KLiNb₂O₆ (R3) was studied in DFT-PBEsol, where its highest zone-centre vibration of the computed cell equals 904.6 cm⁻¹.

InAlPo₂ (I4/mcm) was studied in PET-MAD-S 1.6 (machine-learned potential), where its highest zone-centre vibration of the computed cell equals 320.8 cm⁻¹.

La₂ScAlO₆ (R3̄) was studied in DFT-PBEsol, where its highest zone-centre vibration of the computed cell equals 720.0 cm⁻¹.